DFT results

Task: estimate the r2SCAN result for Ca2GaGeN (space group P2_1/m).
Answer: nearest-neighbour bond length d(Ga–N) 1.88 Å, nearest-neighbour bond length d(Ca–N) 2.32 Å and nearest-neighbour bond length d(Ga–Ge) 2.40 Å

Q: What does r2SCAN give for CsK2O8P2Yb (space group P-3m1)?
A: The nearest-neighbour bond length d(P–O) is 1.51 Å, the nearest-neighbour bond length d(Yb–O) is 2.21 Å, the nearest-neighbour bond length d(K–O) is 2.66 Å and the nearest-neighbour bond length d(Cs–O) is 3.23 Å.

Q: What does r2SCAN give for Lu6O12W (space group R-3)?
A: The nearest-neighbour bond length d(W–O) is 1.93 Å and the nearest-neighbour bond length d(Lu–O) is 2.14 Å.

Task: estimate the r2SCAN result for ZnTi4N3 (space group P63/mmc).
Answer: nearest-neighbour bond length d(Ti–N) 2.06 Å and nearest-neighbour bond length d(Zn–Ti) 2.80 Å

Task: estimate the r2SCAN result for CuKS4Y2 (space group Cmcm).
Answer: nearest-neighbour bond length d(Cu–S) 2.32 Å, nearest-neighbour bond length d(Y–S) 2.71 Å and nearest-neighbour bond length d(K–S) 3.11 Å

Task: estimate the r2SCAN+U result for CrO8VY2 (space group F222).
Answer: nearest-neighbour bond length d(Cr–O) 1.69 Å, nearest-neighbour bond length d(V–O) 1.71 Å and nearest-neighbour bond length d(Y–O) 2.30 Å

Q: What does r2SCAN+U give for O6Ta2Ti (space group P4_2/mnm)?
A: The nearest-neighbour bond length d(Ta–O) is 1.98 Å and the nearest-neighbour bond length d(Ti–O) is 2.14 Å.

Task: estimate the r2SCAN result for CoTe (space group P6_3/mmc).
Answer: nearest-neighbour Co–Co distance 2.67 Å and nearest-neighbour bond length d(Co–Te) 2.68 Å